* Mo (Im-3m), ordered alloy with Ni on 1 of 16 Mo sites, neutral Mo15Ni cell of symmetry Pm-3m: DFT (PBEsol) mean a-axis lattice parameter in terms of the host cell 3.114 angstrom